Simulation summary

Formula & Space group & Method & Volume per atom [Å³/atom] \\
\hline
Y2SiCrO8 & #82 & PET-MAD-S 1.6 (machine-learned potential) & 11.4 \\
Al$_{3}$Mn$_{3}$SiGe$_{2}$ & Fmm2 & DFT (r2SCAN) & 12.5 \\
Sn$_{3}$ZrSe$_{8}$ & P-3m1 & r2SCAN+D3(BJ) & 26.2 \\
AlTaN & P4/nmm & DFT (PBEsol) & 13.0 \\